With DFT-HSE06, we obtain for Er substituting for Al (site 2 of 5) in Al5Ga3N7P (P3m1, No. 156) (1 in 15) (remark: doubtful) a total spin moment per cell of 3.222 Bohr magnetons and a maximum atom-resolved spin moment of 2.974 Bohr magnetons. Calculations on F substituting for O (next to 1 B and 1 P) in stillwellite-type barium borophosphate (1 in 15) with mBJ yield a total spin moment per cell of 1 Bohr magnetons and a maximum atom-resolved spin moment of 0.388 Bohr magnetons. Calculations on a neutral O vacancy (site 1 of 3) in double perovskite WCoCa2O6 (40-atom cell) with DFT-r2SCAN yield a total spin moment per cell of 10 Bohr magnetons and a maximum atom-resolved spin moment of 2.512 Bohr magnetons. With DFT-r2SCAN, we obtain for N substituting for O (site 3 of 4) in TiSi3O8 (P3, No. 143) (1 in 24) a total spin moment per cell of 1 Bohr magnetons and a maximum atom-resolved spin moment of 0.623 Bohr magnetons. With SOGGA, we obtain for Zr substituting for Sc in a sheet of ScSe2 (1 in 12) a total spin moment per cell of 1 Bohr magnetons and a maximum atom-resolved spin moment of 0.265 Bohr magnetons. With vdW-DF2, we obtain for a neutral N vacancy (site 2 of 5) in ordered Sc0.2In0.8N (Cm, No. 8) (30-atom cell) (remark: doubtful: the moment doesn't fit the electron count, so bands are partly filled on this k-mesh) a total spin moment per cell of 0.778 Bohr magnetons and a maximum atom-resolved spin moment of 0.105 Bohr magnetons. Calculations on Mn substituting for Rh in IrRh2Pt (P4/mmm) (1 in 16) with r2SCAN+rVV10 (remark: doubtful) yield a total spin moment per cell of 1.845 Bohr magnetons. Calculations on Br substituting for O (site 3 of 4) in La2Be2O5 (C2/c, No. 15) (1 in 20) with DFT-PBEsol yield a total spin moment per cell of 1 Bohr magnetons and a maximum atom-resolved spin moment of 0.144 Bohr magnetons. With DFT-PBEsol, we obtain for Ge substituting for Sb in RaSb2O6 (P-31m, No. 162) (1 in 12) (remark: doubtful: the cell isn't fully relaxed) a total spin moment per cell of 1 Bohr magnetons and a maximum atom-resolved spin moment of 0.115 Bohr magnetons. Calculations on Pd substituting for B in cubic boron arsenide (F-43m, No. 216) (1 in 27) with DFT-PBEsol (remark: doubtful) yield a total spin moment per cell of 0.087 Bohr magnetons and a maximum atom-resolved spin moment of 0.014 Bohr magnetons. Calculations on a neutral native Ir interstitial in sodium hexafluoroiridate(IV) (Na2IrF6) (P-31m, No. 162) (27-atom cell) with r2SCAN+D3(BJ)-ATM yield a total spin moment per cell of 0.000 Bohr magnetons and a maximum atom-resolved spin moment of 0.000 Bohr magnetons. Calculations on Cr substituting for Al (6-fold site) in sillimanite (Al2SiO5) (Pnma, No. 62) (1 in 8) with DFT-PBEsol yield a total spin moment per cell of 3 Bohr magnetons and a maximum atom-resolved spin moment of 2.494 Bohr magnetons.